{"compound": "FeNi4", "space_group": "I4/m", "method": "PBEsol", "lowest optical-branch frequency at the BZ center (negative for an imaginary mode) [cm⁻¹]": 203.9}
{"compound": "cubic elemental silicon", "space_group": "Ia-3, #206", "method": "spline MEAM (force field)", "lowest optical-branch frequency at the BZ center (negative for an imaginary mode) [cm⁻¹]": 284.3}
{"compound": "hexagonal aluminium monosulfide", "space_group": "P6_3/mmc, #194", "system": "under 3 GPa pressure", "method": "LDA", "lowest optical-branch frequency at the BZ center (negative for an imaginary mode) [cm⁻¹]": 48.77}
{"compound": "AsSBr", "space_group": "P-1", "system": "at 4 GPa", "method": "rVV10", "lowest optical-branch frequency at the BZ center (negative for an imaginary mode) [cm⁻¹]": 67.55}